Calculated properties

BaSi2O5 (Pnma), electrons | r²SCAN+SOC | Seebeck coefficient at 900 K (doping 1e+18 per cm³): -539 μV/K | Seebeck coefficient at 900 K (doping 1e+19 per cm³): -343 μV/K | Seebeck coefficient at 900 K (doping 1e+20 per cm³): -158 μV/K